Simulation summary

[HSE06 on r2SCAN geometries] amorphous InGaZnO4, In atom (bonded to 5 O and 1 H; to 6 O without the defect; 2.18 Å from the defect) at an O vacancy holding one H (charge +1; as H on metal; the missing O was bonded to 2 In and 1 Ga; nearest metals Ga at 1.8 Å, In at 2.2 Å, In at 3.0 Å, Ga at 3.7 Å and Ga at 3.7 Å) (remark: such values missed their lab check, which had only other elements; a learned potential made the glass): quadrupole coupling C_Q of ¹¹⁵In = -338 MHz